| Formula | Symmetry | System | Method | Remark | Result |
|---|---|---|---|---|---|
| tetragonal (P42/nmc) Hf0.5Zr0.5O2 with Ti on 6.25% of the cation sites | - | clamped to the polar phase's (001) plane at +1% biaxial strain, in its own lowest orientation, one quasi-random Hf15Zr15Ti2O64 cell | r2SCAN+rVV10 | the tetragonal cell is distorted, and is tetragonal only on average | mean Bader charge of Ti 2.34 e; mean Bader charge of Hf 2.73 e; mean Bader charge of Zr 2.69 e; mean Bader charge of O -1.34 e |
| Ti-doped monoclinic HfO₂ (P21/c) with 12.5% of cation sites substituted | - | epitaxial constraint: polar phase (001), biaxial strain -2%, orientation of lowest energy for this phase, 1 SQS, Hf₂₈Ti₄O₆₄ | r2SCAN+rVV10 | - | mean Bader charge of Ti 2.35 e; mean Bader charge of Hf 2.71 e; mean Bader charge of O -1.33 e |
| Ti-doped monoclinic HfO₂ (P21/c) with 6.25% of cation sites substituted | - | epitaxial constraint: polar phase (111), biaxial strain +1%, orientation of lowest energy for this phase, 1 SQS, Hf₃₀Ti₂O₆₄ | r2SCAN+rVV10 | the monoclinic phase is strongly distorted | mean Bader charge of Ti 2.37 e; mean Bader charge of Hf 2.73 e; mean Bader charge of O -1.36 e |
| Ti-substituted Pbca ZrO₂ (antipolar orthorhombic), Ti/(all cations) = 25% | - | fully relaxed, single Zr₂₄Ti₈O₆₄ SQS | r2SCAN+rVV10 | - | mean Bader charge of Ti 2.35 e; mean Bader charge of Zr 2.69 e; mean Bader charge of O -1.30 e |
| TiB₂ | P6/mmm | - | r2SCAN | - | mean Bader charge of Ti 1.51 e; mean Bader charge of B -0.75 e |
| Ti-substituted Pbca HfO₂ (antipolar orthorhombic), Ti/(all cations) = 12.5% | - | fully relaxed, single Hf₂₈Ti₄O₆₄ SQS | r2SCAN+rVV10 | - | mean Bader charge of Ti 2.36 e; mean Bader charge of Hf 2.73 e; mean Bader charge of O -1.34 e |
| tetragonal (P42/nmc) ZrO2 with Ti on 6.25% of the cation sites | - | clamped to the polar phase's (001) plane at -3% biaxial strain, in its own lowest orientation, one quasi-random Zr30Ti2O64 cell | r2SCAN+rVV10 | - | mean Bader charge of Ti 2.33 e; mean Bader charge of Zr 2.69 e; mean Bader charge of O -1.33 e |
| Ti2AlN | P63/mmc | - | r2SCAN | - | mean Bader charge of Ti 1.35 e; mean Bader charge of Al -0.84 e; mean Bader charge of N -1.85 e |